We ran HSE on Ge$_4$S$_2$SeTe (Pm) (67% unlike-species pairs, Pm ordering) (remark: doubtful: it includes the strain energy of another functional's geometry) and found that its total energy with respect to the Pm configuration with 22% unlike-atom pairs is 8.289 meV per atom.